Formula, Symmetry, Case, Functional, Remark, Result
SnGe2O6, C222, -, PET-OMat-S (machine-learned potential), -, mean atomic volume 19 A^3/atom
Li2AgSb, F-43m, -, GW (G₀W₀@PBE), -, calculated direct band gap 0.556 eV
VNiSi (vanadium nickel silicide), F-43m, -, PBEsol, -, bulk modulus K 184 GPa
lithium thiophosphate, I-42m, +1% uniaxial strain along [110], PBEsol, -, length of lattice vector a 5.574 Å; c-axis length 9.882 Å; density ρ 1.948 g/cm^3; average nearest-neighbor distance ⟨dNN⟩ 2.195 Å; distance from phosphorus to the closest atom in its first coordination shell 2.054 Å; distance from phosphorus to the furthest atom in its first coordination sphere 2.055 Å
MnVSi2 (manganese vanadium silicide), P21, -3.6% uniaxial strain along [010], PBEsol, -, "mean density of states in a window of roughly ±0.2 eV centred on EF 0.820 states/eV per atom; spin polarization ratio near the Fermi energy 6.70 %; maximum spin magnetic moment on a single atom 0.708 μB; energy relative to the unstrained structure 16.80 meV per atom; uniaxial stress (+ tensile, − compressive) -12.22 GPa"
Li7TaO6, R3, -, PET-OMAD-S (machine-learned potential), -, bulk modulus K 97 GPa
LiMnC2O6, R-3, -, PBE+U, -, length of lattice vector a 4.723 Å; c-axis length 15.45 Å
ordered Hf0.5Zr0.5O2, Pc, -2% biaxial strain in the (100) plane, LDA, -, calculated band gap 3.9 eV
LaYTe6 (lanthanum yttrium telluride), Amm2, "+1% biaxial strain in the (001) plane, other dimensions held", LDA, -, energy relative to the unstrained structure 3.219 meV per atom; average in-plane stress (tensile positive) 1.560 GPa
TiCoNi2Al2, Amm2, -, LDA, -, calculated band gap 0.0 eV
cubic rubidium lead iodide, -, -, PBE+SOC, -, lowest zone-center optical phonon frequency (negative if imaginary) -31.43 cm⁻¹
Zn5HgSe2Te4, P3m1, -, PBE+D4, -, formation energy -0.4 eV per atom
SnGe2C, P3m1, -, LDA, -, c44 -43.83 GPa
PdNi3Ge4 (palladium nickel germanide), Pm, -2.4% biaxial strain in the (010) plane, PBEsol, -, distance from nickel to the furthest atom in its first coordination sphere 2.805 Å; out-of-plane strain normal to (010) 3.438 %
Ba2ZnS3 (barium zinc sulfide), P-6, -, PBEsol+D3(BJ), doubtful, harmonic average of the effective mass of holes over crystal directions 1.130 m0
In2GaAlN4 (indium gallium aluminum nitride), R3m, -, LDA, -, harmonic average of the effective mass of holes over crystal directions 0.280 m0